Calculated properties

Si0.5Ge0.5(100)-(2×1), with one H on each dimer atom, after adsorbing 2.4 HCl per nm², reaction HCl(g) → HCl(surface, split or whole), 1.23 nm² cell / rev-vdW-DF2//r2SCAN+rVV10 (remark: r2SCAN+rVV10 missed its lab check on metals; a rebuilt layer, which a real surface needn't reach; one random arrangement of the alloy) / average reaction energy from zero to this coverage -0.90 eV / ΔEr averaged over the coverage interval starting at 1.6 nm⁻² and ending at this coverage -0.90 eV
reaction MoCp(CO)2(NO)* → MoCp(CO)(NO)* + CO* on Mo(110) precovered with 9.1 NH per nm², 1.75 nm² cell / harmonic transition-state theory on r2SCAN+rVV10//rev-vdW-DF2 (remark: the same calculation in rev-vdW-DF2 missed its lab check on clean surfaces' barriers; the layer has a lower arrangement that the search missed; the barrier may be too high, as the path starts above the reactants' lowest state; may be too fast, as any rise to the separated fragments isn't counted) / decadic logarithm of the forward rate coefficient in s⁻¹ at 200 °C -1.7 / decadic logarithm of the forward rate coefficient in s⁻¹ at 300 °C 1.0 / decadic logarithm of the forward rate coefficient in s⁻¹ at 400 °C 2.9 / log10 γ (reaction probability per gas-phase collision with the surface, no blocking by the layer, 300 °C) 0.0
polar orthorhombic (Pca21) HfO2 with Mg on 6.25% of the cation sites and compensating vacancies on 3.12% of the O sites, (001) film at -2% biaxial strain, one quasi-random Hf30Mg2O62 cell, uniform polarization reversal with the polar and spacer layers swapping roles / DFT-LDA (remark: not checked against measurements) / polarization switching barrier 57.5 meV per formula unit / reaction energy of polarization switching, E_final − E_initial, without dopant rearrangement 50.2 meV per formula unit / Ps = ΔP/2 along the c axis 48.5 μC/cm2
bare cubic TaN(100), distorted, etch step Cl2(g) → 2 Cl (each on 1 Ta) (Cl2 breaking its Cl-Cl bond), 1.54 nm² cell / r2SCAN+rVV10 (remark: not checked against measurements; no saddle was found; the ideal slab's distortion is peculiar to this cell) / activation energy from the initial state 0.00 eV